DFT results

- YAu8Al2 (C2/m): PET-OMAD-S (machine-learned potential) wavenumber of the lowest-lying optical phonon at the Brillouin zone centre (negative if imaginary) 34.20 cm-1
- MgNiSi (P4/nmm): PET-OMat-S (machine-learned potential) wavenumber of the lowest-lying optical phonon at the Brillouin zone centre (negative if imaginary) 150.7 cm-1
- Ni7Cu2 (P-31m): GGA-PBEsol wavenumber of the lowest-lying optical phonon at the Brillouin zone centre (negative if imaginary) 122.4 cm-1
- YCuP (I41md): MACE-MPA-0 (machine-learned potential) wavenumber of the lowest-lying optical phonon at the Brillouin zone centre (negative if imaginary) 100.2 cm-1
- TaW5Mo4 (P4/mmm): EAM (force field) wavenumber of the lowest-lying optical phonon at the Brillouin zone centre (negative if imaginary) 57.56 cm-1
- La3Rh2AgIn3 (P-62m): PET-MAD-S 1.6 (machine-learned potential) wavenumber of the lowest-lying optical phonon at the Brillouin zone centre (negative if imaginary) 51.98 cm-1
- CaY2O2 (I4/mmm): SevenNet-0 (machine-learned potential) (remark: doubtful: it relaxed to a cell whose proportions differ from the given one's by over 8%) wavenumber of the lowest-lying optical phonon at the Brillouin zone centre (negative if imaginary) 74.32 cm-1
- Ir3Ni (Pmmm): GGA-PBEsol wavenumber of the lowest-lying optical phonon at the Brillouin zone centre (negative if imaginary) 114.5 cm-1
- TiPt2Ga (P63/mmc): GGA-PBEsol wavenumber of the lowest-lying optical phonon at the Brillouin zone centre (negative if imaginary) 47.13 cm-1
- TiMo8 (I4/mmm): GGA-PBEsol wavenumber of the lowest-lying optical phonon at the Brillouin zone centre (negative if imaginary) 149.3 cm-1
- HfZr4C4N (I4/mmm): MACE-MPA-0 (machine-learned potential) wavenumber of the lowest-lying optical phonon at the Brillouin zone centre (negative if imaginary) 107.4 cm-1
- CaMgPt2Al2 (P-3m1): MACE-MPA-0 (machine-learned potential) wavenumber of the lowest-lying optical phonon at the Brillouin zone centre (negative if imaginary) 62.70 cm-1
- VSnS4 (Imma): MACE-MPA-0 (machine-learned potential) wavenumber of the lowest-lying optical phonon at the Brillouin zone centre (negative if imaginary) -60.66 cm-1
- Co8In (I4/mmm): MACE-MPA-0 (machine-learned potential) wavenumber of the lowest-lying optical phonon at the Brillouin zone centre (negative if imaginary) 104.8 cm-1
- Cu4ZnAl (C2/m): GGA-PBEsol wavenumber of the lowest-lying optical phonon at the Brillouin zone centre (negative if imaginary) 123.5 cm-1
- PtGeTe (Pca21): PET-MAD-S 1.6 (machine-learned potential) wavenumber of the lowest-lying optical phonon at the Brillouin zone centre (negative if imaginary) 81.75 cm-1
- NiSbO2 (C2221): PET-OMat-S (machine-learned potential) wavenumber of the lowest-lying optical phonon at the Brillouin zone centre (negative if imaginary) 91.78 cm-1
- TlSbTeO6 (P312): GGA-PBEsol wavenumber of the lowest-lying optical phonon at the Brillouin zone centre (negative if imaginary) 46.19 cm-1
- TaNbC2 (R3m): GGA-PBEsol wavenumber of the lowest-lying optical phonon at the Brillouin zone centre (negative if imaginary) 166.2 cm-1
- Ti4CN3 (P2/c): GGA-PBEsol wavenumber of the lowest-lying optical phonon at the Brillouin zone centre (negative if imaginary) 184.7 cm-1
- TiTa2NbMo4 (R-3m): GGA-PBEsol wavenumber of the lowest-lying optical phonon at the Brillouin zone centre (negative if imaginary) 111.5 cm-1
- RbLi2YCl6 (R-3): GGA-PBEsol wavenumber of the lowest-lying optical phonon at the Brillouin zone centre (negative if imaginary) 47.64 cm-1
- Ba6IrPt (R-3): GGA-PBEsol wavenumber of the lowest-lying optical phonon at the Brillouin zone centre (negative if imaginary) 39.47 cm-1
- LaCoPdSb2 (P4/nmm): MACE-MPA-0 (machine-learned potential) wavenumber of the lowest-lying optical phonon at the Brillouin zone centre (negative if imaginary) 37.23 cm-1